Simulation summary

Within r2SCAN, for one domain at 0 K, Ba1 Cd1 Ga1 Na1 S4 (I-4, #82) is found to have a size of the longitudinal piezoelectric coefficient d along c of 0.0 pC/N.
SiC (P6cc) was studied in r2SCAN, for one domain at 0 K, where its size of the longitudinal piezoelectric coefficient d along c equals 1.0 pC/N.
chalcopyrite beryllium silicon nitride was studied in r2SCAN, for one domain at 0 K, where its size of the longitudinal piezoelectric coefficient d along c equals 0.0 pC/N.
Within r2SCAN, for one domain at 0 K, NaZnAlS3 (Cc) is found to have a size of the longitudinal piezoelectric coefficient d along c of 10.1 pC/N.
Al1 La1 Li2 Se4 (I-42m, #121) was studied in r2SCAN, for one domain at 0 K, where its size of the longitudinal piezoelectric coefficient d along c equals 0.0 pC/N.
Sr2Nb2O7 (Cmc21) was studied in r2SCAN, for one domain at 0 K, where its size of the longitudinal piezoelectric coefficient d along c equals 24.3 pC/N.
Within r2SCAN, for one domain at 0 K, ScAlN2 (Pna21) is found to have a size of the longitudinal piezoelectric coefficient d along c of 47.5 pC/N.
Within r2SCAN, for one domain at 0 K, lithium calcium orthophosphate (P6_3, #173) is found to have a size of the longitudinal piezoelectric coefficient d along c of 1.1 pC/N.
NdN (P63mc) was studied in r2SCAN, for one domain at 0 K, where its size of the longitudinal piezoelectric coefficient d along c equals 62.3 pC/N.
Within r2SCAN, for one domain at 0 K, Li5 Na1 S3 Se3 Zn3 (P31m, #157) is found to have a size of the longitudinal piezoelectric coefficient d along c of 16.5 pC/N.
As1 O5 Ta1 (C2, #5) was studied in r2SCAN, for one domain at 0 K, where its size of the longitudinal piezoelectric coefficient d along c equals 0.0 pC/N.
Within r2SCAN+U, for one domain at 0 K, Bi1 Fe1 O6 Pb1 Ti1 (R3, #146) is found to have a size of the longitudinal piezoelectric coefficient d along c of 24.1 pC/N.
4H-AlN (P63mc) was studied in r2SCAN, for one domain at 0 K, where its size of the longitudinal piezoelectric coefficient d along c equals 2.8 pC/N.
Ca1 Cu1 Li1 S4 Si1 (I-4, #82) was studied in r2SCAN, for one domain at 0 K, where its size of the longitudinal piezoelectric coefficient d along c equals 0.0 pC/N.
Ba1 S4 Si1 Zn1 (Ama2, #40) was studied in r2SCAN+rVV10, for one domain at 0 K, where its size of the longitudinal piezoelectric coefficient d along c equals 0.5 pC/N.
B1 Li1 S3 Zn1 (Cc, #9) was studied in r2SCAN, for one domain at 0 K, where its size of the longitudinal piezoelectric coefficient d along c equals 10.9 pC/N.
Within r2SCAN, for one domain at 0 K, Ge1 O8 Ti1 Zr2 (I-42m, #121) is found to have a size of the longitudinal piezoelectric coefficient d along c of 0.0 pC/N.
K1 Na2 O4 P1 (P-42_1c, #114) was studied in r2SCAN, for one domain at 0 K, where its size of the longitudinal piezoelectric coefficient d along c equals 0.0 pC/N.
β-gallium mononitride was studied in r2SCAN, for one domain at 0 K, where its size of the longitudinal piezoelectric coefficient d along c equals 0.0 pC/N.
Zn4SiO6 (P21) was studied in r2SCAN, for one domain at 0 K, where its size of the longitudinal piezoelectric coefficient d along c equals 9.8 pC/N.
B6 Ba4 Be2 Cl2 I1 Na1 O18 Zr2 (P4_2nm, #102) was studied in PBEsol, for one domain at 0 K, where its size of the longitudinal piezoelectric coefficient d along c equals 20.4 pC/N.
calcium pyroniobate (Pna2_1, #33) was studied in r2SCAN, for one domain at 0 K, where its size of the longitudinal piezoelectric coefficient d along c equals 10.0 pC/N.
Mn2TeS (Pmn21) was studied in r2SCAN+rVV10, for one domain at 0 K, where its size of the longitudinal piezoelectric coefficient d along c equals 10.5 pC/N.
aluminium orthoborate (Cc, #9) was studied in r2SCAN, for one domain at 0 K, where its size of the longitudinal piezoelectric coefficient d along c equals 1.8 pC/N.
ordered Mg0.5Zn0.5O (Pmc2_1, #26) was studied in r2SCAN, for one domain at 0 K, where its size of the longitudinal piezoelectric coefficient d along c equals 15.5 pC/N.
Within PBEsol, for one domain at 0 K, wurtzite beryllium monoxide is found to have a size of the longitudinal piezoelectric coefficient d along c of 1.0 pC/N.
Within r2SCAN, for one domain at 0 K, Al1 Ca2 Ga1 O5 (Ima2, #46) is found to have a size of the longitudinal piezoelectric coefficient d along c of 4.8 pC/N.
Within r2SCAN, for one domain at 0 K, Al2 C1 Te1 (Pna2_1, #33) is found to have a size of the longitudinal piezoelectric coefficient d along c of 0.1 pC/N.
Within r2SCAN, for one domain at 0 K, MgAl3GeN5 (C2221) is found to have a size of the longitudinal piezoelectric coefficient d along c of 0.0 pC/N.
Within r2SCAN, for one domain at 0 K, Al1 Ca2 Na1 Se4 (Pmn2_1, #31) is found to have a size of the longitudinal piezoelectric coefficient d along c of 4.2 pC/N.
Ba3TiO5 (Amm2) was studied in r2SCAN, for one domain at 0 K, where its size of the longitudinal piezoelectric coefficient d along c equals 22.5 pC/N.
Al2Ti2SnSi2O13 (P312) was studied in r2SCAN, for one domain at 0 K, where its size of the longitudinal piezoelectric coefficient d along c equals 0.0 pC/N.